Simulation summary

D022 TaAl3 (I4/mmm) by PET-OMAD-S (machine-learned potential) => bulk elastic modulus 125 GPa
La4Bi3Sb (Pm-3m) by SCAN (remark: doubtful: it includes the strain energy of another functional's geometry) => E_f -1.30 eV per atom
BaBi3 (Pm-3m) by PET-OMAD-S (machine-learned potential) => bulk elastic modulus 45 GPa
fcc aluminum by DFT-PBEsol => electron-phonon coupling constant λ 0.410, electron mean free path at 300 K 22.91 nm; vs experiment: electron–phonon coupling constant 0.4